First-principles data

gas-phase CH₃CHF fragmenting into C₂H₃F and atomic hydrogen, parent molecule: 1-fluoroethyl radical / ωB97M-V//ωB97X-D3(BJ) (remark: not checked against measurements) / bond dissociation energy at 0 K 1.53 eV
gas-phase PbOF fragmenting into PbF and atomic oxygen / B2GP-PLYP-D3(BJ)//ωB97X-D3(BJ) (remark: not checked against measurements) / bond dissociation energy at 0 K 2.64 eV
the gas-phase dissociation AcOH → HOCO + CH3, parent molecule: acetic acid / CCSD(T)//ωB97X-D3(BJ) (remark: not checked against measurements) / bond dissociation energy at 0 K 4.04 eV
gas-phase dissociation YMe2 → YMe + CH3 / r²SCAN-D4//ωB97X-D3(BJ) (remark: not checked against measurements) / bond dissociation energy at 0 K 2.63 eV
gas-phase B(NCO)₃ fragmentation yielding B(NCO)₂ and NCO / PBE0-D3(BJ)//ωB97X-D3(BJ) (remark: not checked against measurements) / bond dissociation energy at 0 K 5.54 eV
gas-phase dissociation SnMe2(iPr) → SnMe2 + iPr / ωB97M-V//ωB97X-D3(BJ) (remark: not checked against measurements) / bond dissociation energy at 0 K 1.33 eV
gas-phase ZrClBr fragmenting into ZrBr and atomic chlorine / ωB97M-V//ωB97X-D3(BJ) (remark: not checked against measurements; a ground state's spin is unsure) / bond dissociation energy at 0 K 5.35 eV
gas-phase MoF₃(NH₂) fragmenting into MoF₂(NH₂) and atomic fluorine / B2GP-PLYP-D3(BJ)//ωB97X-D3(BJ) (remark: not checked against measurements) / bond dissociation energy at 0 K 4.57 eV